[DFT (r2SCAN)] MnRuNiGa (space group F-43m), (110) surface, 6.2 Å film: density of states within about 0.2 eV of the Fermi energy = 0.570 states/eV per atom, spin polarisation near the Fermi level = 17.03 %, max. atomic spin moment ms = 4.018 μB
[DFT (r2SCAN)] Ta3Ru3GeSi2 (space group P-62m): cell volume per atom = 14.9 Å^3/atom
[DFT (r2SCAN)] Ag2CuSnS4 (space group I-4), neutral Sn-on-Ag antisite (site 1 of 2), 32-atom cell: density of states within about 0.4 eV of the Fermi energy = 0.356 states/eV per atom
[HSE12] Hf2ZrSnS8 (space group C2/m), freestanding sheet, 1 monolayer: electron effective mass m* = 0.37 mₑ
[r2SCAN+rVV10] LaCN2F (space group P21/m): calculated band gap = 3.35 eV
[DFT (r2SCAN)] MoPtNi2 (space group I-4m2), (100) slab, film 5.4 angstroms in thickness: density of states within about 0.2 eV of the Fermi energy = 1.103 states/eV per atom
[DFT (r2SCAN)] Ba3ZnInGe2 (space group C2/c): average nearest-neighbor distance around Zn (CN = 3) = 2.607 Å, average nearest-neighbor distance around In (CN = 3) = 2.730 Å
[DFT (r2SCAN)] ordered In0.75Al0.25As0.5Sb0.5 (space group Cm): unit-cell parameter a = 28.83 Å, lattice constant b = 4.412 Å, lattice constant c = 7.637 Å